DFT results

According to DFT (PBEsol), the band of the symmetric Al-O stretch of OH bonded to Al (mixed with the Al-O stretch of O bonded to Al and Si; bend of OH bonded to Al; one mode per cell) at the reacting site before the step Al-O-H* + Hf(NMe2)4 → Al-O-Hf(NMe2)3* + HNMe2 (earlier: AlMe3 monomer binds at O-H and loses Me as CH4, then H2O replaces the grafted group's Me with OH, releasing CH4 (twice)) on SiO2(101) (α-cristobalite, 4.9 single silanols/nm²) (1.6 nm² surface cell) (remark: not checked against measurements; less sure, as it couples to atoms that were held) has an IR intensity per cell from the dynamic dipole normal to the surface of 30 km/mol. At the transition-state theory on RPBE with r2SCAN+rVV10's prefactor level, a single Cu adatom on Al(111) with Zn in a quarter of its top layer (remark: not checked against measurements; the added element's arrangement is assumed) shows a per-path rate constant for hopping in the lowest-barrier direction at 25 °C of 9.5e+09 s⁻¹, a per-path rate constant for hopping in the lowest-barrier direction at 100 °C of 3e+10 s⁻¹ and a per-path rate constant for hopping in the lowest-barrier direction at 250 °C of 1.1e+11 s⁻¹. According to rev-vdW-DF2//r2SCAN+rVV10, the reaction H(g) + NH2* → NH* + H2(g) (abstraction by a radical) at a surface Si atom on 3C-SiC(001)-2×1 with the rest of the surface covered by H (H on an adjacent Si, 1.52 nm² surface cell) (remark: r2SCAN+rVV10 missed its lab check on barriers) has an ETS relative to separated reactants of 0.11 eV and an activation energy of the reverse reaction starting from the adsorbed products of 0.53 eV. At the transition-state theory on r2SCAN+rVV10 level, the ligand transfer F* + Zn(C2H5)2 → C2H5* + ZnF(C2H5), which hands C2H5 to a top Zr atom (originally bonded to 5 F and 3 O) on fluorinated m-ZrO2(-111), F areal density 18.0 × 10¹⁴ cm⁻² (1.33 nm² supercell) (remark: this method missed its lab check on barriers; the products lie above the transition state; the starting site has a lower form; the surface is metastable, as it has a lower form) shows a log10(rate/s⁻¹) per free site, from the gas at 1 Torr and 150 °C of -3.5, a log10(rate/s⁻¹) per free site, from the gas at 1 Torr and 250 °C of -3.0, a log10(rate/s⁻¹) per free site, from the gas at 1 Torr and 350 °C of -2.6, a log10 of the surface reaction rate constant in s⁻¹ at 150 °C, from the adsorbed state of 2.5, a log10 of the surface reaction rate constant in s⁻¹ at 250 °C, from the adsorbed state of 4.2 and a log10 of the surface reaction rate constant in s⁻¹ at 350 °C, from the adsorbed state of 5.4. According to r2SCAN meta-GGA, a F–La defect pair (F_O–La_Hf) in m-HfO2 (q = 0, 3-fold coordinated O site, host O–Hf bond lengths 2.04–2.14 Å) (remark: such values missed their lab check) has an oxygen 1s initial-state core-level shift (CLS) in binding energy with respect to the pristine crystal, for the one atom with the lower value among 2 inequivalent types 2.2 Å from the center of the defect of -0.20 eV, an initial-state chemical shift of the oxygen 1s binding energy, referenced to the perfect lattice, for the atom with the higher value of 2 distinct kinds lying 2.2 Å from the centre of the defect of -0.12 eV, an initial-state O 1s core-level shift ΔEB with respect to the perfect crystal for the atom at 2.4 Å from the defect centre of -0.38 eV, an initial-state O 1s core-level shift ΔEB with respect to the perfect crystal for the atom at 2.6 Å from the defect centre of -0.13 eV, an initial-state O 1s core-level shift ΔEB with respect to the perfect crystal for the atom at 3.0 Å from the defect centre of 0.08 eV and an initial-state O 1s core-level shift ΔEB with respect to the perfect crystal for the atom at 3.2 Å from the defect centre of 0.03 eV. According to HSE06 hybrid DFT, Y on Al's site next to Zr on Al's site in wurtzite AlN (P63mc) (charge -1, spin 1, about Cs symmetry, nucleus: N with 2 Al at 1.80 Å, 1 Zr at 2.10 Å and 1 Y at 2.25 Å, 2.1 Å from the atom with the most spin) (remark: sensitive to the k-mesh) has a principal component of A(¹⁴N) with the smallest absolute value of -0.84 MHz, a ¹⁴N principal hyperfine coupling constant (middle by magnitude) of -1.67 MHz, a principal ¹⁴N hyperfine coupling constant of largest magnitude of -3.43 MHz and a core-polarization correction to the ¹⁴N Fermi-contact hyperfine coupling of -0.33 MHz. At the HSE06-D3(BJ)//r2SCAN+rVV10 level, the reaction GeCl4(g) + H* → GeCl3* + HCl(g) (exchange with a surface group; the two bonds swap partners) at a surface Ge atom next to Ge on 2×1-reconstructed silicon (001) surface passivated with hydrogen (cell area 2.36 nm²) (remark: not checked against measurements) shows a reactant adsorption energy (negative if bound) of -0.47 eV and an energy of the separated products relative to the separated reactants of -0.67 eV. According to HSE06 + one-dimensional multiphonon theory, a substitutional Sn impurity at the Al site (Sn_Al) in alpha-Al2O3 (R-3c) (μ_tot(q = 0) = 1 μB, μ_tot(q = -1) = 0 μB) (remark: one charge is never the lowest (negative U); such values missed their lab check badly, and real capture can be far faster) has a direct multiphonon electron capture cross-section at 300 K, charge state 0 of 4.5e-15 cm², a direct multiphonon electron capture cross-section at 150 K, charge state 0 of 4.1e-15 cm², a direct multiphonon electron capture cross-section at 450 K, charge state 0 of 5.8e-15 cm², an electron trapping coefficient at 300 K via direct multiphonon emission, trap charge state 0 prior to capture of 8.6e-08 cm³/s and an Ea of the electron capture cross section around 300 K, defect initially in charge state 0 of 0.01 eV. According to rev-vdW-DF2//r2SCAN+rVV10, the etch step (*N)2(*NH)Si(SH) + HCl(g) → (*N)2(*NH)SiCl + H2S(g) (HCl replacing SH) on β-Si3N4(0001) with 6.0 NH2 and 6.0 NH per nm² (1.50 nm² cell) (remark: r2SCAN+rVV10 missed its lab check on barriers; a higher saddle may lie on the way; a lower path may exist; the saddle may be that of another motion) has a TS energy relative to isolated reactants of 1.15 eV and a reverse barrier height measured from the adsorbed product state of 1.74 eV. At the r2SCAN+rVV10 level, a shorted capacitor of wurtzite Al0.67Sc0.33N (0001) between Ti-ended TiN(111) electrodes (8 cation planes thick, ordered alloy with zigzag chains of the rarer cation, rock-salt TiN strained to fit the film, abrupt single-domain model, with 1/3 N removed and 1/3 O added for each outermost cation at its top interface, polarized toward the top interface) (remark: not checked against measurements; the electrode is strained by up to 5.6%) shows a Pz(mid-film structure) − Pz(layered hexagonal) at zero field of 107.4 μC/cm², a mid-film electric displacement of 107.9 μC/cm² and an out-of-plane strain εzz in the middle of the film (vs. bulk at the same in-plane lattice constants) of 0.3 %. According to rev-vdW-DF2, the band of the antisymmetric C-H stretch of CH3 bonded to N (2 modes per cell) at the reacting site before the step SiMe3* → SiMe2* + Me* (earlier: SiMe3(NMe2) dissociates at its bond to NMe2) on pristine Ir(111) (1.0 nm² surface cell) (remark: such values missed their lab check in r2SCAN+rVV10) has an intensity-weighted average harmonic wavenumber of 2979 cm-1. According to r2SCAN meta-GGA, Zn on Ga's site next to interstitial F in wurtzite GaN (P63mc) (charge 0, C1 symmetry, atom: the defect's F, with 1 N and 1 Zn as neighbours) (remark: the structure may be metastable in r2SCAN) has an Einstein frequency along the stiffest axis (all other atoms fixed) of 604 cm-1, an Einstein wavenumber along the intermediate principal axis (all other atoms fixed) of 270 cm-1 and a lowest principal Einstein frequency of the atom with the rest of the lattice held fixed of 164 cm-1. According to RPBE//rev-vdW-DF2, the reaction MoO2Br2(g) + 5/3 BH3(g) → Mo(s) + 2/3 BBr3(g) + BH2OH(g) + H2O(g) (remark: this method missed its lab check, putting depositions too far uphill) has a reaction energy from total electronic energies of -1.66 eV, a ΔrG at 200 °C, pi = 1 bar for every gas of -1.35 eV, a ΔrG at 300 °C, pi = 1 bar for every gas of -1.34 eV and a ΔrG at 400 °C, pi = 1 bar for every gas of -1.32 eV. According to r2SCAN with HSE06 band edges, a substitutional K impurity at the Li site (K_Li) in ferroelectric LiNbO3 (R3c) (remark: the carriers may be the host's own; a charge may not be stable; the host's gap is unsure; the carriers probably lie mostly on the host's atoms) has a charge-state transition level (0/4+) referenced to the VBM of 1.19 eV and a charge-state transition level (0/4+) under the CBM of 3.84 eV. At the r2SCAN meta-GGA level, an In atom (bonded to 4 O and 1 H; to 4 O without the defect; 1.92 Å from the defect) at an O vacancy with one H 2.8 Å away (charge -1; as H on metal; the missing O was bonded to 3 Ga; the metals nearest to the vacant site are Ga at 1.5 Å, Ga at 1.7 Å, Ga at 2.2 Å, Ga at 3.2 Å and Ga at 3.3 Å) in amorphous indium-gallium oxide (1:5 In:Ga) (remark: such values missed their lab check, which had only other elements; a learned potential made the glass; metals trap two of the electrons, and in HSE06 such forms are almost never as stable as charge +1) shows a C_Q (e²qQ/h) of ¹¹⁵In of 260 MHz and an electric field gradient asymmetry parameter of 0.82. At the RPBE//rev-vdW-DF2 level, Al(C2H5)3 adsorbed on Al-terminated Al3Ta(110) precovered with 2.9 N(CH3)2 per nm² (1.4 nm² cell) (remark: the same calculation in rev-vdW-DF2 missed its lab check on clean surfaces; it may split as it lands; an adsorbed state may be short-lived; it binds differently on the clean surface) shows a shift in adsorption energy vs. the clean surface (positive if weaker) of 0.34 eV. At the RPBE level, Mg at the coincidence interface of Mo(110) with Si-terminated 3C-SiC(111) (one solute atom per 0.84 nm², matched at 6:5 surface cells, rotated by 19.5°, SiC strained by 2.3% and 0.2%) (remark: the same calculation in r2SCAN missed its lab check; an idealized interface, with no sites tried inside the SiC) shows a free-surface minus interface segregation energy per solute atom (Rice-Wang, negative = embrittling), with the solute on the Mo fracture surface of -0.86 eV. At the r2SCAN meta-GGA level, interstitial Li in amorphous Ta50C25N25 (initial guess: largest voids, structure relaxed, mean across sites) (remark: a learned potential made the glass) shows a net Bader charge on Li in the relaxed resting position of 0.85 e, an atomic volume of Li at its relaxed site from Bader analysis of 2.8 Å3, a magnetic moment of Li at its equilibrium site of 0 μ_B and a dNN of Li at its relaxed site of 1.99 angstrom. According to B3LYP-D4/C-PCM, the first intermediate in the aqueous cleavage of the B-O bond of BF2-OSi(OH)3 (a cluster model of borosilicate glass) by OH⁻ with N(CH3)4⁺ (3 further explicit waters, etchant at 1 mol/L, its parts already together, associative path; at this point: adduct) has a B-O bond distance (bond to the leaving group) of 1.435 angstrom. According to r2SCAN+rVV10, N2/Si(100)-(2×1)-F (one F bonded to each dimer atom) (0.85 intact molecules per nm²) has an E_def(surface) of 0.01 eV, an E_def(adsorbate) of 0.00 eV, an interaction energy (E_int) of the distorted fragments, adsorbate and surface of -0.19 eV, an Ec^nl contribution to E_ads of -0.11 eV, a change in vibrational zero-point energy (ZPE) due to adsorption of 0.03 eV and a largest harmonic wavenumber of the adsorbed species of 2431 cm-1. At the RPBE//rev-vdW-DF2 level, the Ti(C6H6)* → Ti* + C6H6* step on nitrogen/titanium-terminated TiN(100) shows a reaction barrier measured from the adsorbed reactant of 2.05 eV. At the r2SCAN meta-GGA level, a Ga atom (bonded to 4 O; 3.85 Å from the defect) at interstitial H (charge -1; as H on metal; nearest metals Zn at 1.6 Å, Ga at 2.9 Å, Zn at 3.0 Å, Zn at 3.2 Å and Ga at 3.4 Å) in amorphous Ga-Zn oxide (Ga:Zn = 1:2) (remark: such values missed their lab check; a learned potential made the glass; usually not the lowest form at this charge) shows a gallium-71 quadrupolar coupling C_Q of -18.1 MHz and an electric field gradient asymmetry parameter of 0.88. At the LAK on r2SCAN geometries level, an O atom (bonded to 4 In; 2.81 Å from the defect) at an O vacancy (charge +2; the missing O was bonded to 4 In; nearest metals In at 2.1 Å, In at 2.1 Å, In at 2.6 Å, In at 3.0 Å and In at 3.5 Å) in amorphous In2O3 (remark: such values missed their lab check; a learned potential made the glass) shows an oxygen-17 quadrupolar coupling C_Q of 2.11 MHz. At the r2SCAN meta-GGA level, a near-interface O vacancy in a-SiO2/β-Ga2O3(-201) (0.4 Å into the amorphous SiO2 from interface 1, total charge +1, reaction: H in the O vacancy → the vacancy + H on a nearby anion) (remark: one path at one site in one model; an end point may not be fully relaxed; the climb out of an intermediate well exceeds this barrier; more than one step, with one saddle converged; the products have a lower arrangement; not checked against measurements) shows a barrier height for the reverse reaction of 0.16 eV. At the DFT (PBEsol) level, a single Pd adatom at a close-packed step on the Pt(100) surface shows a relative energy of the lower-edge step site (terrace = 0) of -0.154 eV. At the RPBE//rev-vdW-DF2 level, HCHO* → CH2* + O* on Ru(0001) with 1.9 chd per nm² (1.59 nm² cell, chd: 1,3-cyclohexadiene) (remark: any barrier to entering the layer is left out) shows a transition-state energy referenced to the vapor-phase reactant of 0.44 eV. At the LAK with a full core hole on r2SCAN geometries level, an O atom (neighbours In at 2.05 Å (which has 4 O), Ga at 2.16 Å (5 O), In at 2.19 Å (5 O), In at 2.53 Å (6 O)) in amorphous indium-gallium oxide (2:1 In:Ga) (pristine, quenched model 6, 1 eV broadening, energies calibrated against the measured ZnO peak) (remark: such values missed their lab check; a learned potential made the glass) shows an oxygen K-edge photoabsorption onset (defined by σ reaching 0.25 Mb) of 530.93 eV, an O K-edge XAS centroid (528–548 eV) of 538.12 eV, an O K-edge XANES peak energy (peak 1 of 3) of 533.2 eV, an energy of the 2nd of 3 peaks in the O K-edge XANES of 536.8 eV and an O K-edge absorption peak energy (3rd of 3 peaks) of 540.8 eV. According to HSE06 on r2SCAN geometries, an O atom (neighbours Zn at 1.88 Å (which has 4 O), Zn at 1.97 Å (3 O), Zn at 1.98 Å (4 O), Zn at 2.05 Å (4 O); 2.69 Å from the defect) at an O vacancy holding one H (charge -1; as H on metal; the missing O was bonded to 1 In, 1 Ga and 2 Zn; nearest metals Ga at 1.7 Å, Zn at 1.9 Å, In at 2.1 Å, Zn at 2.2 Å and Zn at 3.4 Å) in melt-quenched amorphous InGaZnO4 (quench rate 270 K/ps) (remark: such values missed their lab check; a learned potential made the glass; metals trap two of the electrons, and in HSE06 such forms are almost never as stable as charge +1) has an oxygen-17 quadrupolar coupling C_Q of 3.32 MHz and an electric field gradient asymmetry parameter of 0.17. At the ωB97M-V//ωB97X-D3(BJ) level, the gas-phase ion-pair formation e⁻ + InCl2(hfac) → InCl2⁺ + hfac⁻ + e⁻ (hfac: hexafluoroacetylacetonato) (remark: not checked against measurements) shows a 0 K thermochemical limit for the reaction of 7.87 eV. According to HSE06 at r2SCAN's lattice, a H–H defect pair (H_i–H_i) in cubic Y2O3 (charge 0, C1 symmetry, local vibrational mode: the 3rd highest of 6) (remark: the structure may be metastable in r2SCAN) has a harmonic frequency ω of 1138 cm-1. According to r2SCAN meta-GGA, an In atom (bonded to 4 O; to 6 O without the defect; 3.38 Å from the defect) at an O vacancy holding one H (charge +1; as H on metal; the missing O was bonded to 1 In and 2 Ga; nearest metals Ga at 1.8 Å, Ga at 2.2 Å, In at 3.3 Å, In at 3.4 Å and Ga at 3.5 Å) in a-In–Ga–Zn–O with cation ratio In:Ga:Zn = 1:2:1 (remark: not checked against measurements; a learned potential made the glass; without the cell's charged background, about 0.2 eV higher per unit of positive charge; with the core hole its sign may differ) has an initial-state In 1s core-level shift (CLS) from the mean In binding energy in the defect-free film of 0.57 eV and an initial-state indium 1s core-electron binding energy minus that of the same atom without the defect of 0.56 eV. According to r2SCAN+rVV10//rev-vdW-DF2, the reaction Si3H8* → SiH3SiH2* + SiH3* on Si-terminated CoSi2(111) precovered with 1.3 iPr-amd per nm² (1.49 nm² cell, iPr-amd: N,N'-diisopropylacetamidinate) (remark: the same calculation in rev-vdW-DF2 missed its lab check on clean surfaces' barriers; a lower path, on which other bonds change too, may exist; only an estimate, as no saddle converged; the clean surface's cell may differ in width) has a ΔETS relative to the clean surface (gas-phase reference for both) of -0.19 eV.